Task: estimate the r²SCAN+rVV10 result for FeTe2 (Pa-3).
Answer: largest atomic magnetic moment 3.00 μ_B, magnetization 0.00 T, magnitude of the spin polarization at the Fermi level 0.0 % and ferromagnetic stabilization energy relative to the lowest competing magnetic order -31 meV per magnetic atom

Task: estimate the r²SCAN+rVV10 result for the (001) surface of RbNaRu3As3 (P4mm).
Answer: surface formation energy 0.20 J/m^2

Q: What does our DFT code (r²SCAN) give for diamond (C) doped with boron to 10^20.35 cm⁻³ at a growth temperature of 1700 °C?
A: The log10 of the free hole concentration p in cm⁻³ is 20.35, the common logarithm of the solubility per cubic centimeter is 20.28 and the dopant supersaturation is 0.0559 eV.

Q: What does r²SCAN give for BaAl2 (Fd-3m)?
A: The net magnetic moment μ is 0.00 μB per atom.

Task: estimate the r²SCAN result for Cs$_2$Zn$_2$O$_3$ (C2/m).
Answer: ρ 5.65 g cm⁻³, ΔE vs. competing phases 21 meV per atom and E$_{coh}$ per atom 3.29 eV per atom

Task: estimate the r²SCAN+rVV10 result for Ti$_3$SnB (Pm$\bar{3}$m).
Answer: net magnetic moment μ 0.00 μB per atom

Q: What does r²SCAN give for Pt$_3$Tl$_2$P (P6/mmm)?
A: The enthalpy of formation is -0.25 eV per atom.

Q: What does VASP (LDA) give for 60 nm of Ge with 4×10¹⁹ cm⁻³ Ga on 1×10¹⁷ cm⁻³ P, after 0.03 s at 800 °C?
A: The N$_{active}$ at the surface is 4.00 10¹⁹ cm⁻³.

Task: estimate the PBE surface energies in the Wulff construction result for ScIr (B2) at Ir richness 0.67.
Answer: area fraction of {100} facets 1.37 %

Task: estimate the r²SCAN+rVV10 result for BaCeAs$_2$ (R$\bar{3}$m).
Answer: enthalpy of formation -1.49 eV per atom

Task: estimate the r²SCAN result for Rh$_2$Si (Pnma).
Answer: ρ 9.86 g cm⁻³, ΔE vs. competing phases -33 meV per atom, E$_{coh}$ per atom 5.93 eV per atom and DOS at E$_F$ 0.75 per eV per atom
Experiment gives it a density of 9.9 g/cm³ (α-Co2Si type).

Task: estimate the r²SCAN+rVV10 result for the point defect $\mathrm{Va_{Cd}}^{0}$ in CdAlBSe$_4$ (I$\bar{4}$) (Cd-rich chemical potentials).
Answer: E$_f$ 3.48 eV